Formula	Symmetry	Functional	Result
HfTa5Mn4	P4/mmm	r2SCAN	states at Fermi level with spin-orbit coupling 0.49 per eV per atom; cohesive energy with spin-orbit coupling 5.72 eV/atom
BaSrSn2Se4	P2/m	r²SCAN+rVV10	energy above hull 104 meV/atom; cohesive energy 4.09 eV/atom; density 5.32 g/cm³; formation energy with spin-orbit coupling -1.341 eV/atom
Ba2PdPt3As4	P-4m2	r2SCAN	formation energy -0.86 eV/atom
C16H38N4O4	P-1	r²SCAN+rVV10	distance to the next valence band 0.04 eV